Within HSE06 on r2SCAN geometries, an O atom (bonded to 1 In and 2 Ga at 1.86 to 2.19 Å) in amorphous InGaZnO4 generated with a cooling rate of 3 K/ps (pristine, quenched model 2) (remark: such values missed their lab check; a learned potential made the glass) is found to have a quadrupole coupling C_Q of ¹⁷O of 5.97 MHz.